We ran r2SCAN on a neutral vanadium-on-Ac antisite in AcZn2VN4 [I-42m, #121] (calculated in a cell of 32 atoms) (remark: doubtful) and found that its maximum site-projected spin moment is 1.452 μ_B.